DFT (PBEsol) gives Cs2Bi2O5 [P1] a lowest optical phonon frequency at Γ (imaginary shown as negative) of 34.38 cm^-1, a mean clamped-ion dielectric constant of 4.418 and a n_avg (long-wavelength limit, mean over directions) of 2.102.

hybrid DFT (HSE06) gives K2SnBrI3 [No. 71] a calculated bandgap of 1.24 eV.

DFT (PBEsol) gives Ga2AlP2As [No. 44] (+1% equibiaxial strain in (010)) an E(ε) − E(0) of 2.081 meV per atom and a direction-averaged in-plane stress σip (positive for tension) of 1.673 GPa.

DFT (r2SCAN) predicts that TiRu3C [No. 221] has a calculated bandgap of 0.00 eV.